We ran transition-state theory with Eckart tunneling on PW6B95-D3(BJ)//ωB97X-D3(BJ) on the gas-phase reaction Mo(MeCp)(CO)(NO) + Si(NH2)(OSiH3)3 → MoH(NHSi(OSiH3)3)(MeCp)(CO)(NO) (second reactant: a molecular model of an amino group on oxide; surface modeled: silicon oxynitride) (remark: not checked against measurements; overstated, as the saddle lies below the reactants; the pair may be trapped as a complex) and found that its log10 of the rate constant in cm³ molecule⁻¹ s⁻¹ (100 °C, high-pressure limit) is -15.2, its log10 of the rate constant in cm³ molecule⁻¹ s⁻¹ (200 °C, high-pressure limit) is -15.8, its log10 of the rate constant in cm³ molecule⁻¹ s⁻¹ (300 °C, high-pressure limit) is -16.1 and its log10 of the rate constant in cm³ molecule⁻¹ s⁻¹ (400 °C, high-pressure limit) is -16.3.